Simulation summary

tetragonal Cu2LaNbTa (space group #119), cell parameters taken from LaTaNbIr2 by HSE → computed E_gap 0.0 eV